Within r²SCAN, strontium scandium oxide (Sr2ScO3) (space group No. 71) is found to have a G-modulus of 63 GPa and a tensile modulus of 156 GPa.
Fe2UO6 (space group P-31m) was studied in r2SCAN+U, where its G-modulus equals 81 GPa and its tensile modulus equals 214 GPa.
Within r²SCAN, tungsten rhenium silicide (WReSi) (space group No. 62) is found to have a G-modulus of 95 GPa and a tensile modulus of 257 GPa.
Within r²SCAN, dysprosium molybdenum silicide (Dy2Mo3Si4) (space group No. 14) is found to have a G-modulus of 106 GPa and a tensile modulus of 263 GPa.
Within r2SCAN+U, CrNi2GeO6 (space group No. 1) is found to have a G-modulus of 102 GPa and a tensile modulus of 262 GPa.
Within r2SCAN+rVV10, SnGaInGe2Te (space group No. 51) is found to have a G-modulus of 26 GPa and a tensile modulus of 67 GPa.
Within r²SCAN, the Mn-Zn-Ga compound Mn4ZnGa3 (space group No. 123) is found to have a G-modulus of 62 GPa and a tensile modulus of 153 GPa.
Within r²SCAN, potassium silver sulfide (K5AgS2) (space group No. 140) is found to have a G-modulus of 5 GPa and a tensile modulus of 14 GPa.
aluminum sulfide (Al2S3) (space group No. 167) was studied in r²SCAN, where its G-modulus equals 60 GPa and its tensile modulus equals 151 GPa.
yttrium rhenium oxide (Y2Re2O7) (space group No. 227) was studied in r²SCAN, where its G-modulus equals 96 GPa and its tensile modulus equals 250 GPa.
GaAlS3 (space group Cc) was studied in r²SCAN, where its G-modulus equals 27 GPa and its tensile modulus equals 64 GPa.
Within r²SCAN, Ag2SrAs2O7 (space group No. 5) is found to have a G-modulus of 17 GPa and a tensile modulus of 47 GPa.